r²SCAN predicts that tetragonal RhNbO4 in I41md has an energy separation ΔE to the next valence band of 0.48 eV.
r²SCAN gives tetragonal Ba2Zr2O5 in P4/mmm a bulk modulus B0 of 117 GPa.